DFT-r2SCAN predicts that tetragonal Pt$_{14}$NiW (P4/mmm) has a closest Ni–Pt contact distance of 2.72 Å, a closest Pt–Pt contact distance of 2.72 Å and a closest W–Pt contact distance of 2.72 Å.

DFT-r2SCAN gives tetragonal Rh$_3$P$_2$ (P$\bar{4}$m2) a product of resistivity and electron mean free path along the least favourable axis of 16.5 ×10⁻¹⁶ Ω m².